Calculated properties

Task: estimate the PBEsol result for the band of the C-C stretch of CH3 bonded to C (mixed with the C-C stretch of C bonded to three C and Ru; the lower in wavenumber of 2 such; one mode per cell) at the reacting site after the step Ru(dmbd)(CO)3 → Ru(dmbd)(CO)2* + CO* (dmbd = 2,3-dimethylbutadiene) on bare W(110) (1.1 nm² cell) (remark: the product may have lower forms).
Answer: mean length of the stretching bonds 1.494 Å

Q: What does r²SCAN with semicore states give for an In atom (bonded to 5 O at 2.00 to 2.24 Å) in amorphous multicomponent oxide with In, Ga and Zn cations in a mole ratio of 3:2:1 (pristine, quenched model 6) (remark: such values missed their lab check, which had only other elements; a learned potential made the glass)?
A: The quadrupole coupling C_Q of ¹¹⁵In is -369 MHz.

Q: What does LDA on PBEsol geometries give for randomly distributed substitutional Ag on Ru sites in hexagonal Ru (P6$_3$/mmc, #194) (6.2 for every 100 atomic sites of the perfect crystal)?
A: The density of states at the Fermi level is 0.83 states/(eV atom).

Task: estimate the r²SCAN with HSE06 band edges result for Bi on P's site in zinc-blende BP (F-43m) (in the growth that favours it most, with chemical potentials relative to the elements of 0 eV for Bi and -0.7 eV for P) (remark: not converged with the cell's size; the defect may not keep this charge in a larger cell; not checked against measurements).
Answer: formation energy with Fermi level at valence band top (charge +2) 4.15 eV and formation energy with Fermi level at valence band top (charge +1) 3.63 eV

Q: What does ωB97M-V//ωB97X-D3(BJ) give for the gas-phase protonolysis of CpRu(CO)2Et by PH$_3$, giving Ru(C$_2$H$_5$)(PH$_2$)(CO)$_2$ and CpH (remark: this method missed its lab check on transition metals' reaction enthalpies)?
A: The reaction enthalpy at 298 K is 172.0 kJ/mol, the Gibbs energy of reaction at 100 °C and 1 bar is 160.0 kJ/mol, the Gibbs energy of reaction at 200 °C and 1 bar is 156.4 kJ/mol, the Gibbs energy of reaction at 300 °C and 1 bar is 152.7 kJ/mol and the Gibbs energy of reaction at 400 °C and 1 bar is 149.0 kJ/mol.

Q: What does ωB97M-V//ωB97X-D3(BJ) give for the gas-phase protolysis SiHCl3 + CH3C(O)OH → SiCl3OC(CH3)(O) + H2 (remark: this method missed its lab check on activation energies)?
A: The activation enthalpy at 298 K (from separated reactants, singlet path) is 80.0 kJ/mol.

Task: estimate the optB86b-vdW on r²SCAN geometries result for a Bi atom occupying a Si lattice site in cubic Mo$_3$Si (Pm$\bar{3}$n, #223) (chemical-potential range limited by precipitation of the pure elements or by vacancies forming spontaneously, without other compounds as competing phases) (remark: not checked against measurements).
Answer: solution energy (Mo-rich, Bi from bulk Bi) 2.41 eV and solution energy (Si-rich, Bi from bulk Bi) 3.63 eV

Task: estimate the r²SCAN molecular dynamics result for a primary N recoil in hexagonal GaN (P6$_3$mc, #186) (wurtzite phase, PKA bonded to 4 Ga, 192 atoms, T = 0 K, launched ~3° off the direction opposite one of its bonds, 68° off the vector to a bonded neighbor and 107° off the c-axis, aimed to miss the N atom 4.3 Å ahead by 1.4 Å).
Answer: farthest excursion of the struck atom (after a recoil of 11.9 eV) 2.20 Å, farthest excursion of the struck atom (after a recoil of 14.3 eV) 3.13 Å, farthest excursion of the struck atom (after a recoil of 15.7 eV) 4.03 Å and farthest excursion of the struck atom (after a recoil of 17.2 eV) 4.76 Å